We ran PET-OMat-S (machine-learned potential) on a (010)-oriented Zn2Cd3S3Te2 surface [Cm] (8.3 Å film) and found that its E_surf is 0.23 J m⁻².
When a (100)-oriented IrSrGe3 surface [I4mm] (8.9 Å film) is calculated with SevenNet-0 (machine-learned potential), the E_surf is 0.58 J m⁻².
We ran r²SCAN on a (110)-oriented GaZnMg4 surface [P4/mmm] (6.9 Å film) and found that its E_surf is 0.75 J m⁻².
When a (10-11)-oriented Al2ZnLa4 surface [R-3m] (13.4 Å film) is calculated with PET-OMAD-S (machine-learned potential), the E_surf is 0.86 J m⁻².
When the (100) surface of In5Al [Cmmm] (10.1 Å film) is calculated with HSE (remark: doubtful: it includes the strain energy of another functional's geometry), the E_surf is 0.33 J m⁻².
When a (010)-oriented AuYMg2 surface [Cmcm] (15.2 Å film) is calculated with r²SCAN+SOC (remark: doubtful: it includes the strain energy of another functional's geometry), the E_surf is 1.04 J m⁻².
When a (10-11)-oriented Co6ScGe6 surface [P6/mmm] (7.5 Å film) is calculated with GGA-PBEsol, the E_surf is 1.82 J m⁻².
When a (001)-oriented NiSeS surface [P2_13] (8.5 Å film) is calculated with r²SCAN+rVV10 (remark: doubtful: it includes the strain energy of another functional's geometry), the E_surf is 0.53 J m⁻².
We ran HSE on the (10-10) surface of MgTiN2 [R-3m] (3.5 Å film) (remark: doubtful: it includes the strain energy of another functional's geometry) and found that its E_surf is 2.37 J m⁻².
When a (100)-oriented ZnRh2Ta surface [I4/mmm] (6.1 Å film) is calculated with HSE (remark: doubtful: it includes the strain energy of another functional's geometry), the E_surf is 2.59 J m⁻².
We ran GGA-PBEsol on a (100)-oriented ZnTl2SiTe4 surface [I-42m] (4.2 Å film) and found that its E_surf is 0.25 J m⁻².
When a (100)-oriented Al4GaPAs4 surface [Imm2] (8.0 Å film) is calculated with r²SCAN+D3(BJ) (remark: doubtful: it includes the strain energy of another functional's geometry), the E_surf is 1.00 J m⁻².
When a (11-20)-oriented ilmenite-type SnCaO3 surface (5.5 Å film) is calculated with r²SCAN, the E_surf is 1.25 J m⁻².
We ran TM on a (110)-oriented TlCl surface [Fm-3m] (11.2 Å film) and found that its E_surf is 0.24 J m⁻².
We ran SevenNet-0 (machine-learned potential) on a (110)-oriented NaO2Cl surface [C2/c] (12.9 Å film) and found that its E_surf is 0.15 J m⁻².
We ran r²SCAN on the (010) surface of Ga2Al3AsSb4 [Cm] (6.4 Å film) and found that its E_surf is 0.66 J m⁻².